DFT results

SnGeBi4Te8, Sb substituting for Bi (site 1 of 2) in a sheet, 12.5% Sb | HSE06 | electron affinity 4.18 eV
monoclinic K2Sn3Te5(0 1 0) surface [C2/m], 9.0-Å-thick slab | PBEsol | electron affinity 4.31 eV
rhombohedral SnSi3CGe3(11-20) surface [R3m], 7.6-Å-thick slab | r2SCAN | electron affinity 4.79 eV
Na2LiCoH6 [Fm-3m], (110) surface, 7.4 Å film | LDA | electron affinity 2.94 eV
orthorhombic Na2AgCl3(1 0 0) surface [Immm], 7.9-Å-thick slab | PBEsol | electron affinity 3.31 eV
SnGeSeTe [Cc], (010) surface, 8.4 Å film | r2SCAN | electron affinity 4.07 eV
trigonal Mg2CdHgSe4(11-20) surface [P3m1], 10.7-Å-thick slab | LDA | electron affinity 4.61 eV
monoclinic Li2CaI4(1 1 0) surface [C2/m], 13.0-Å-thick slab | HISS+SOC | electron affinity 2.18 eV
HgSe [Pmmn], (100) surface, 6.5 Å film | r2SCAN | electron affinity 4.77 eV
monoclinic Mg2AgInSe4(0 1 0) surface [Cm], 10.6-Å-thick slab | HSE06 | electron affinity 4.08 eV
indium monosulfide (InS), two-dimensional structure | vdW-DF-C09 | electron affinity 4.53 eV
Ba2PbF6 [Immm], (001) surface, 12.8 Å film | HSE06 | electron affinity 0.47 eV